First-principles data

formula & symmetry & system & theory & result & measured \\
\hline
S3 Se1 Te1 Zn5 & R3m & - & DFT (r2SCAN) & conduction-band effective mass 0.16 m_e & - \\
CuAu-ordered GaAlAs2 & P-4m2 & -1.5% biaxial strain in the (100) plane & PET-OMat-S (machine-learned potential) & directionally averaged lattice thermal conductivity κ$_L$ at 300 K 35.57 W m⁻¹ K⁻¹; lattice thermal conductivity perpendicular to the c axis at 300 K 36.57 W m⁻¹ K⁻¹; c-axis phonon thermal conductivity κ$_{ph}$ at T = 300 K 33.58 W m⁻¹ K⁻¹; average lattice thermal conductivity of the isotopically pure crystal at 300 K 36.07 W m⁻¹ K⁻¹ & unstrained Al0.5Ga0.5As (alloy, F-43m): thermal conductivity = 11 W/(m K) (alloy) \\
Al5 As1 P2 Sb2 & R3m & - & MACE-MPA-0 (machine-learned potential) & B$_0$ 73 GPa & - \\
Cd1 Mg1 S3 Sn1 & P3m1 & lattice parameters set to MgPbSnS$_3$ values & DFT (r2SCAN) & computed direct band gap 1.538 eV & - \\